{"compound": "tantalum molybdenum antimonide TaMo4Sb4", "space_group": "I4/m, tetragonal", "method": "r2SCAN", "magnetic moment per atom [Bohr magnetons per atom]": 0.00}
{"compound": "magnesium hafnium oxide MgHfO2", "space_group": "P63/mmc, hexagonal", "method": "r2SCAN", "magnetic moment per atom [Bohr magnetons per atom]": 0.00}
{"compound": "barium strontium silicide BaSrSi", "space_group": "Pnma, orthorhombic", "method": "r2SCAN", "magnetic moment per atom [Bohr magnetons per atom]": 0.00}
{"compound": "C7Ca4Li3N5", "space_group": "Cm, monoclinic", "method": "r2SCAN", "magnetic moment per atom [Bohr magnetons per atom]": 0.00}
{"compound": "barium copper fluoride BaCuF4", "space_group": "Cmcm, orthorhombic", "method": "HSE06", "magnetic moment per atom [Bohr magnetons per atom]": 0.00}
{"compound": "NiIr2Zn5 intermetallic", "space_group": "Pbam, orthorhombic", "method": "r²SCAN+rVV10", "magnetic moment per atom [Bohr magnetons per atom]": 0.00}
{"compound": "AuC3FeN3", "space_group": "P21/m, monoclinic", "method": "r2SCAN", "magnetic moment per atom [Bohr magnetons per atom]": 0.00}
{"compound": "AsGaSe", "space_group": "P213, cubic", "method": "PBE", "magnetic moment per atom [Bohr magnetons per atom]": 0.00}
{"compound": "MgSb2SiZr2", "space_group": "P-4m2, tetragonal", "method": "r2SCAN", "magnetic moment per atom [Bohr magnetons per atom]": 0.00}
{"compound": "strontium uranium selenide SrU2Se4", "space_group": "I-42d, tetragonal", "method": "PBE", "magnetic moment per atom [Bohr magnetons per atom]": 0.86}
{"compound": "tantalum osmium boride Ta4Os2B3", "space_group": "Pmma, orthorhombic", "method": "PBE", "magnetic moment per atom [Bohr magnetons per atom]": 0.00}
{"compound": "MoO", "space_group": "P42/mmc", "method": "r²SCAN+U", "magnetic moment per atom [Bohr magnetons per atom]": 0.00}
{"compound": "cesium palladium bromide Cs2PdBr5", "space_group": "Cmcm, orthorhombic", "method": "r²SCAN+rVV10", "remark": "the magnetic order is undecided", "magnetic moment per atom [Bohr magnetons per atom]": 0.00}
{"compound": "KPbBi intermetallic", "space_group": "P63mc, hexagonal", "method": "r²SCAN+rVV10", "magnetic moment per atom [Bohr magnetons per atom]": 0.00}
{"compound": "K2Ba4AuBi3 intermetallic", "space_group": "I4/mmm, tetragonal", "method": "HSE06", "magnetic moment per atom [Bohr magnetons per atom]": 0.00}
{"compound": "lithium calcium arsenide Li2CaAs2", "space_group": "I4/mmm, tetragonal", "method": "HSEsol", "magnetic moment per atom [Bohr magnetons per atom]": 0.00}